Calculated properties

rhombohedral ZnInGaO4 [R3m, #160], Na dopant on an In site, ordered structure, neutral charge state, defect concentration 1×10²⁰ cm⁻³ | r2SCAN + T-matrix and Boltzmann transport (remark: this method missed its lab check; the real, disordered material conducts heat much less well) | mean phonon scattering rate at 0.5 THz due solely to defect-induced IFC changes 0.16 ns⁻¹ | mean phonon scattering rate at 1 THz due solely to defect-induced IFC changes 3.0 ns⁻¹ | mean phonon scattering rate at 1.5 THz due solely to defect-induced IFC changes 22 ns⁻¹ | mean phonon scattering rate at 2 THz due solely to defect-induced IFC changes 98 ns⁻¹ | mean phonon scattering rate at 3 THz due solely to defect-induced IFC changes 100 ns⁻¹ | mean phonon scattering rate at 4 THz due solely to defect-induced IFC changes 120 ns⁻¹